Simulation summary

4H-SiC, complex of N in an interstitial position and a Cl-for-C substitution (Nᵢ–Cl_{C}), 4H structure, net charge 0, Cs-symmetric geometry
functional: HSE06 at r²SCAN's lattice
mean distance from N to 2 Si neighbours (for the defect's N): 1.694 Å